First-principles data

Calculations on B2H6 adsorbed on amorphous SiO2 with a methylated surface, used as a model of SiOCH, having 2.8 Si-CH3 and 1.4 OH per square nanometer (1.45 nm² cell) with ωB97M-V//r2SCAN+rVV10 (remark: not checked against measurements; one patch of a glass that a learned potential made; the slab may have a lower form) yield an energy of molecular adsorption, with negative values meaning bound of -0.44 eV.

With r2SCAN+rVV10, we obtain for tetrakis(dimethylamido)hafnium adsorbed on a full inhibitor layer of 1,3-dimethylimidazol-2-ylidene (bound by IMe → C5H7N2* + ½ H2; 3.4 per nm²), less one molecule per cell, on clean W(110) (1.48 nm² cell) (remark: not checked against measurements) an energy of molecular adsorption, with negative values meaning bound of -1.03 eV.